Calculations on a surface Zn atom (bonded to 4 O; 1.3 Å below the adsorbate-free surface's top heavy atom; one of 2 alike) beside reacted EtOH (split into C2H5O (on Zn) and H (on O)) on hydroxyl-covered wurtzite-type ZnO(0001) bearing 5.6 bridge-bonded OH groups per square nanometer (coverage 0.92 per nm²) with r²SCAN on r²SCAN+rVV10 geometries (remark: the slab has an unscreened polarization field; other products may be lower) yield a Zn Bader charge (ground state) of 1.29 e and a q_Bader(Zn) with the core hole (hole charge included) of 1.86 e. Calculations on a surface Zn atom (bonded to 3 O, and to Cl of the adsorbate; 1.7 Å below the adsorbate-free surface's top heavy atom) beside reacted BCl3 (split into BCl2 (on O and Zn) and Cl (on Ga)) on clean amorphous InGaZnO4 surface (coverage 0.86 per nm²) with r²SCAN on r²SCAN+rVV10 geometries (remark: one small patch, and a learned potential made the glass; other products may be lower) yield a Zn Bader charge (ground state) of 1.29 e and a q_Bader(Zn) with the core hole (hole charge included) of 1.87 e. With r2SCAN meta-GGA, we obtain for a single Zn impurity atom in amorphous BN with sp² bonding (charge 0, mean over cells) (remark: the glass is a bond-switching model; charge or spin leaves the guest in some cells; an electronic state is unsure) a Zn Bader charge, transition-state configuration of migration of 0.61 e, a total spin moment at the transition state (TS) of the hop of 0 Bohr magnetons, a minimum Zn–neighbour separation at the saddle point of the migration path of 2.19 Å and a distortion energy of the amorphous matrix at the saddle point for migration of 0.38 eV. Calculations on the complex formed by a substitutional Zn impurity at the Ga site and H at an interstitial site in wurtzite GaN [No. 186] (charge 0, atom: Zn with 1 H at 1.81 Å and 3 N at 1.94 Å, part of the defect) with r2SCAN meta-GGA yield a net Bader charge on Zn in the ground state of 1.04 e.